{"compound": "Ni3Mg2P", "space_group": "R-3m", "system": "structure optimized with r2SCAN", "method": "PBEsol + Boltzmann transport with a constant mean free path", "remark": "the same calculation in r2SCAN missed its lab check; so anisotropic that a polycrystal's value can lie far from the mean", "initial slope dρ_H/dB of the ordinary Hall resistivity for B ∥ a at 295 K (negative if electron-like) [×10⁻¹⁰ m³/C]": -2.49, "ordinary weak-field Hall coefficient at 295 K with the field along the c axis (negative for electron-like carriers) [×10⁻¹⁰ m³/C]": -4.91, "295 K ordinary Hall coeff. (low field, avg. over directions, − for electrons, + for holes) [×10⁻¹⁰ m³/C]": -3.30}
{"compound": "gallium(III) antimonide (GaSb)", "space_group": "F-43m", "system": "Bi substituting for Sb at the (110) antiphase boundary, charge q = 0, vs. the same site in the bulk crystal", "method": "PBEsol on rescaled r2SCAN geometries (VASP)", "remark": "not checked against measurements", "site energy ΔE with a coordination shell of 3 Ga and 1 Sb, 1.2 Å from the central plane of the planar defect [eV]": -0.061, "site energy at 3.2 Å from the fault center with 4 Ga neighbors [eV]": -0.003}
{"compound": "4H-carborundum", "system": "point defect O_C, 4H, hexagonal C site, charge state +1, 1 unpaired electron, defect concentration 1×10²⁰ cm⁻³, free-carrier scattering neglected", "method": "r2SCAN + T-matrix and Boltzmann transport", "remark": "this method missed its lab check on dopants that give free carriers; the defect's scattering is probably a little low; leaves out scattering by the defect's spin or reorientation", "⟨τph-def⁻¹⟩ at 2 THz (IFC perturbation only) [ns⁻¹]": 0.32, "⟨τph-def⁻¹⟩ at 3 THz (IFC perturbation only) [ns⁻¹]": 1.9, "⟨τph-def⁻¹⟩ at 4 THz (IFC perturbation only) [ns⁻¹]": 7.7, "⟨τph-def⁻¹⟩ at 6 THz (IFC perturbation only) [ns⁻¹]": 120, "⟨τph-def⁻¹⟩ at 8 THz (IFC perturbation only) [ns⁻¹]": 120, "⟨τph-def⁻¹⟩ at 12 THz (IFC perturbation only) [ns⁻¹]": 90}
{"compound": "monocation [P(OH)4]⁺ in water solution", "system": "tetrahedral shape, 2S + 1 = 1", "method": "B3LYP-D4/C-PCM with 12 explicit outer waters", "remark": "a structure keeps a stray imaginary mode; a species often fell apart among outer waters", "mean P–OH bond distance [angstrom]": 1.544, "no. of H-bonds donated to outer H₂O": 4, "number of H-bonds accepted from outer-shell waters": 1}